With rev-vdW-DF2//r2SCAN+rVV10, we obtain for the reaction MoO2Br2 → MoO2Br* + Br* at a full inhibitor layer of acetylacetone (enol) (bound by Hacac → C5H7O2* + ½ H2; 3.4 per nm²), less one molecule per cell, on clean TiN(100) surface (1.78 nm² surface unit cell) (remark: not checked against measurements) an E(adsorbed products) − E(separated reactants) of -3.92 eV.
With DD-RSH-CAM, we obtain for P_{i} in ordered In0.75Al0.25As (space group #215) (alloy with ordered site occupancies) (remark: a lower state may be missing; spin-orbit coupling matters here, and is left out; this method missed its lab check) a charge-state transition level (0/+1) referenced to the VBM of 0.87 eV and a donor ionization energy (0/+1) of 0.29 eV.
With PBE0-D3(BJ)//ωB97X-D3(BJ), we obtain for the gas-phase dissociation InMe(vinyl) → InMe + C2H3 (remark: not checked against measurements) a dissociation energy at 0 K of 1.44 eV.
Calculations on the reaction Ni(Cp)* → Ni* + (Cp)* on Ni(111) with rev-vdW-DF2 (remark: this method missed its lab check) yield an ETS − EIS, with the adsorbed reactant as initial state of 0.41 eV.